Computed values

formula & space group & case & theory & computed largest energy gap near the Fermi level [eV] & computed electronic gap between occupied and empty levels [eV] & total magnetization of the cell [μ_B] & largest on-site spin moment [μ_B] \\
\hline
Ge3N4 & P31c & Na substituting for Ge (site 2 of 2), 1 in 12 & DFT-HSE06 & 1.192 & 1.192 & 3 & 0.661 \\